DFT results

Crystal  Space group  Theory  Remark  Result
VBO4  I-4  r²SCAN  -  phonon frequency ω of the strongest Raman-active mode with ω > 50 cm⁻¹ 1066 cm-1; Raman efficiency of the most intense line above 50 cm⁻¹ 582.9 10⁻⁹ per cm and steradian; total Raman scattering efficiency above 50 cm⁻¹ (excluding LO modes) 1153.0 10⁻⁹ per cm and steradian; integrated intensity of the strongest Raman mode normalized to the total spectral area 51 %; highest Γ-point phonon frequency without LO–TO splitting 1066 cm-1
Zn2SiF6  Pa-3  r²SCAN  with a line 86% as strong at 76 cm⁻¹  phonon frequency ω of the strongest Raman-active mode with ω > 50 cm⁻¹ 170 cm-1
MnCoSi4  Cmce  r²SCAN  with a line 92% as strong at 169 cm⁻¹  phonon frequency ω of the strongest Raman-active mode with ω > 50 cm⁻¹ 350 cm-1
B6TeO12  R-3  r²SCAN  with a line 77% as strong at 267 cm⁻¹  phonon frequency ω of the strongest Raman-active mode with ω > 50 cm⁻¹ 304 cm-1
LiMgBr3  R-3  r2SCAN+rVV10  -  phonon frequency ω of the strongest Raman-active mode with ω > 50 cm⁻¹ 147 cm-1; Raman efficiency of the most intense line above 50 cm⁻¹ 64.5 10⁻⁹ per cm and steradian; total Raman scattering efficiency above 50 cm⁻¹ (excluding LO modes) 85.9 10⁻⁹ per cm and steradian; integrated intensity of the strongest Raman mode normalized to the total spectral area 75 %; highest Γ-point phonon frequency without LO–TO splitting 308 cm-1
alpha-neodymium metaborate  -  GGA-PBEsol  with a line 94% as strong at 356 cm⁻¹  phonon frequency ω of the strongest Raman-active mode with ω > 50 cm⁻¹ 1410 cm-1